First-principles data

crystal & symmetry & theory & result \\
\hline
CdAs2 & I4122 & r²SCAN with spin-orbit coupling & r2SCAN spin splitting at the conduction band minimum 0.000 meV; r²SCAN linear spin-splitting constant α$_{CBM}$ 0.11 eV Å; Rashba character of the spin texture around the conduction band minimum in r²SCAN 0.00 %; proportion of conduction band edge spin polarization along one axis, r2SCAN meta-GGA 85 %; overall uniaxial spin fraction at the conduction band minimum in r²SCAN 85 %; valley splitting at the valence band maximum (r2SCAN) 0.000 meV \\
AlCuSTe & Cc, #9 & r²SCAN with spin-orbit coupling & r2SCAN spin splitting at the conduction band minimum 0.000 meV; r²SCAN linear spin-splitting constant α$_{CBM}$ 0.05 eV Å; Rashba character of the spin texture around the conduction band minimum in r²SCAN 0.00 %; valley splitting at the valence band maximum (r2SCAN) 0.000 meV \\